TaNbN2 in P3m1; DFT (PBEsol); DOS near EF (about ±0.4 eV): 0.191 states/eV per atom
HfZr2N3 in I4/mmm; DFT (PBEsol); DOS near EF (about ±0.2 eV): 0.315 states/eV per atom